{"compound": "MgRuSi", "space_group": "Pnma", "method": "r2SCAN", "volume [Å³/atom]": 15.3}
{"compound": "CoCrO(PO4)", "space_group": "C2/m", "method": "r²SCAN+U", "density [g/cm³]": 3.87, "energy above competing phases [meV/atom]": 54}
{"compound": "Zr3O4TeS", "space_group": "I4mm", "method": "r²SCAN+rVV10", "magnetic moment [μB/atom]": 0.00}
{"compound": "Ir3 Sn1", "space_group": "Pm-3m, no. 221", "method": "PBE", "density [g/cm³]": 18.25, "cohesive energy [eV/atom]": 6.22, "states at Fermi level [per eV per atom]": 1.15}
{"compound": "magnesium selenide (MgSe)", "space_group": "P4332, no. 212", "method": "HSE06", "calculated least direct gap [eV]": 2.52, "lab value": "MgSe (zincblende, F-43m): band gap 4.0 eV"}
{"compound": "MnFe6InH2", "space_group": "Fm-3m", "method": "r2SCAN", "volume [Å³/atom]": 10.7}
{"compound": "Mn1 Nb2 O8 Th1", "space_group": "C2, no. 5", "method": "r²SCAN+U", "density [g/cm³]": 6.63, "energy above competing phases [meV/atom]": 45}
{"compound": "Li6 Mg2 Mn3 O8", "space_group": "C2, no. 5", "method": "r2SCAN", "volume [Å³/atom]": 10.4}